DFT results

Al2SnSi2 [P-3m1, trigonal]
functional: r2SCAN
net magnetic moment: 0.00 μB per atom

As4Te4 [P21/c]
functional: r2SCAN
net magnetic moment: 0.00 μB per atom

Cd3Be2O5 [P42/mnm]
functional: r2SCAN
net magnetic moment: 0.00 μB per atom

Cu3GaO6 [Pc, monoclinic]
functional: r2SCAN
net magnetic moment: 0.00 μB per atom

Cu3O2 [Cmmm, orthorhombic]
functional: r²SCAN+U
net magnetic moment: 0.00 μB per atom

Ga7C [P2_1/c, monoclinic]
functional: r2SCAN
net magnetic moment: 0.00 μB per atom

CoSnSi2 [P21/m]
functional: r2SCAN
net magnetic moment: 0.00 μB per atom

Mg5CBi2 [P4/mmm, tetragonal]
functional: r²SCAN+rVV10
net magnetic moment: 0.00 μB per atom

CaGe2 (calcium digermanide) [P-3m1, trigonal]
functional: r2SCAN
net magnetic moment: 0.00 μB per atom

Bi4OTe3IF3 [P3m1]
functional: r²SCAN+rVV10
net magnetic moment: 0.00 μB per atom

Li14MgF16 [I4/mmm, tetragonal]
functional: r2SCAN
net magnetic moment: 0.00 μB per atom

CoAl2 [Fm-3m]
functional: r2SCAN
net magnetic moment: 0.00 μB per atom